DFT results

Formula & Symmetry & System & Method & Remark & Result \\
\hline
quartz (silica) & P3$_2$21, #154 & Zr substitutional on Si adjacent to a Zr substitutional on Si, spin-1/2 center with charge -1 and roughly C1 symmetry & r2SCAN on HSE06 geometries & a lower, rearranged state exists & integrated spin density summed over all O sites 0.31 electrons; integrated spin density summed over all Si sites 0.01 electrons; integrated spin density summed over all Zr sites 0.67 electrons \\
monoclinic zirconia & - & Ti substitutional on Zr adjacent to a vacancy on the O sublattice, 0 charge state, total spin 1, O site with 3 bonds to Zr averaging 2.09 Å, approximate point group C1 & r2SCAN on HSE06 geometries & - & integrated spin density summed over all O sites 0.35 electrons; integrated spin density summed over all Ti sites 1.23 electrons; integrated spin density summed over all Zr sites 0.42 electrons \\
tetragonal strontium titanate & I4/mcm, #140 & vanadium substitutional on Ti, net charge -1, spin quantum number 1, approx. C1 local symmetry & DD-PBE0 on HSE06 geometries & some of the distortion may be the host's own & integrated spin density summed over all O sites 0.10 electrons; integrated spin density summed over all Sr sites 0.01 electrons; integrated spin density summed over all Ti sites 0.20 electrons; integrated spin density summed over all V sites 1.69 electrons \\
rutile titanium dioxide & P4$_2$/mnm, #136 & Os substitutional on Ti, charge +2, S = 1, approximately C2h symmetry & DD-PBE0 on HSE06 geometries & - & integrated spin density summed over all O sites 0.63 electrons; integrated spin density summed over all Os sites 1.26 electrons; integrated spin density summed over all Ti sites 0.11 electrons \\